r²SCAN predicts that polar orthorhombic (Pca21) ZrO2 with Sn on 6.25% of the cation sites ((001) film at 0% biaxial strain, one quasi-random Zr30Sn2O64 cell, uniform polarization reversal with oxygen crossing the cation planes, through Pbcm) (remark: the same calculation in r2SCAN+rVV10 missed its lab check; real films switch at far lower fields) has an intrinsic coercive field from the maximum slope of the switching path, forward of 14.4 MV/cm and an intrinsic coercive field from max. dE/dP along the path, backward switching of 14.4 MV/cm. r²SCAN gives polar orthorhombic (Pca21) ZrO2 with Ce on 12.5% of the cation sites ((001) film, 0% biaxial strain, Zr28Ce4O64 SQS cell, homogeneous polarization switching via the tetragonal phase) (remark: the same calculation in r2SCAN+rVV10 missed its lab check; real films switch at far lower fields) an intrinsic coercive field from the maximum slope of the switching path, forward of 7.0 MV/cm and an intrinsic coercive field from max. dE/dP along the path, backward switching of 6.4 MV/cm. PBEsol gives polar orthorhombic (Pca21) HfO2 with Tm on 6.25% of the cation sites and compensating vacancies on 1.56% of the O sites (stress-free, one quasi-random Hf30Tm2O63 cell, uniform polarization reversal through the tetragonal structure) (remark: the same calculation in r2SCAN+rVV10 missed its lab check; the tetragonal structure is distorted; real films switch at far lower fields) an intrinsic coercive field from the maximum slope of the switching path, forward of 15.9 MV/cm and an intrinsic coercive field from max. dE/dP along the path, backward switching of 12.5 MV/cm. r2SCAN+rVV10 predicts that polar orthorhombic (Pca21) Hf0.5Zr0.5O2 with Sn on 6.25% of the cation sites ((001) film at +2% biaxial strain, one quasi-random Hf15Zr15Sn2O64 cell, uniform polarization reversal with the polar and spacer layers swapping roles) (remark: this method missed its lab check; the path passes a structure below both polar states; real films switch at far lower fields) has an intrinsic coercive field from the maximum slope of the switching path, forward of 26.7 MV/cm and an intrinsic coercive field from max. dE/dP along the path, backward switching of 28.9 MV/cm. r²SCAN predicts that Mg-Ge co-doped wurtzite GaN with 12.5% Mg and 12.5% Ge on the cation sites (zero external stress, single Ga36Mg6Ge6N48 SQS cell, concerted ferroelectric switching via layered hexagonal geometry) (remark: the same calculation in r2SCAN+rVV10 missed its lab check; real films switch at far lower fields) has an intrinsic coercive field from the maximum slope of the switching path, forward of 40.2 MV/cm and an intrinsic coercive field from max. dE/dP along the path, backward switching of 40.3 MV/cm. LDA predicts that polar orthorhombic (Pca21) HfO2 with Ce on 12.5% of the cation sites (-2% biaxially strained (001) film, disorder represented by a single Hf28Ce4O64 SQS, concerted polarization flip, polar and spacer layers exchanging roles) (remark: the same calculation in r2SCAN+rVV10 missed its lab check; real films switch at far lower fields) has an intrinsic coercive field from the maximum slope of the switching path, forward of 13.0 MV/cm and an intrinsic coercive field from max. dE/dP along the path, backward switching of 11.2 MV/cm. PBEsol predicts that Li-Y co-doped wurtzite ZnO with 8.33% Li and 8.33% Y on the cation sites (zero external stress, single Zn40Li4Y4O48 SQS cell, concerted ferroelectric switching via layered hexagonal geometry) (remark: the same calculation in r2SCAN+rVV10 missed its lab check; real films switch at far lower fields) has an intrinsic coercive field from the maximum slope of the switching path, forward of 11.5 MV/cm and an intrinsic coercive field from max. dE/dP along the path, backward switching of 12.0 MV/cm. LDA predicts that polar orthorhombic (Pca21) ZrO2 with In on 6.25% of the cation sites and compensating vacancies on 1.56% of the O sites ((001) film with ε_xx = ε_yy = 0% in the film plane, one Zr30In2O63 SQS supercell, homogeneous reversal via space group Pbcm, O atoms traversing the cation planes) (remark: the same calculation in r2SCAN+rVV10 missed its lab check; real films switch at far lower fields) has an intrinsic coercive field from the maximum slope of the switching path, forward of 17.4 MV/cm and an intrinsic coercive field from max. dE/dP along the path, backward switching of 15.2 MV/cm. LDA predicts that polar orthorhombic (Pca21) ZrO2 with Al on 3.12% of the cation sites and Cl on 1.56% of the anion sites (zero stress, single Zr31AlO63Cl SQS, homogeneous polarization switching via Pbcm, O ions crossing the cation planes) (remark: the same calculation in r2SCAN+rVV10 missed its lab check; real films switch at far lower fields) has an intrinsic coercive field from the maximum slope of the switching path, forward of 13.0 MV/cm and an intrinsic coercive field from max. dE/dP along the path, backward switching of 13.0 MV/cm. PBEsol gives polar orthorhombic (Pca21) HfO2 with Y on 6.25% of the cation sites and compensating vacancies on 1.56% of the O sites (+1% biaxially strained (111) film, disorder represented by a single Hf30Y2O63 SQS, concerted polarization flip, polar and spacer layers exchanging roles) (remark: the same calculation in r2SCAN+rVV10 missed its lab check; another path to the same state is lower; real films switch at far lower fields) an intrinsic coercive field from the maximum slope of the switching path, forward of 16.2 MV/cm and an intrinsic coercive field from max. dE/dP along the path, backward switching of 13.5 MV/cm. LDA gives polar orthorhombic (Pca21) Hf0.75Zr0.25O2 with Ba on 3.12% of the cation sites and compensating vacancies on 1.56% of the O sites (stress-free, one quasi-random Hf23Zr8BaO63 cell, uniform polarization reversal through the tetragonal structure) (remark: the same calculation in r2SCAN+rVV10 missed its lab check; real films switch at far lower fields) an intrinsic coercive field from the maximum slope of the switching path, forward of 13.2 MV/cm and an intrinsic coercive field from max. dE/dP along the path, backward switching of 7.3 MV/cm. LDA gives polar orthorhombic (Pca21) Hf0.5Zr0.5O2 with Ga on 12.5% of the cation sites and compensating vacancies on 3.12% of the O sites ((001) film with ε_xx = ε_yy = +2% in the film plane, one Hf14Zr14Ga4O62 SQS supercell, homogeneous reversal via space group Pbcm, O atoms traversing the cation planes) (remark: the same calculation in r2SCAN+rVV10 missed its lab check; the polar phase is strongly distorted; includes an atom's hop to another site; real films switch at far lower fields) an intrinsic coercive field from the maximum slope of the switching path, forward of 20.5 MV/cm and an intrinsic coercive field from max. dE/dP along the path, backward switching of 15.7 MV/cm.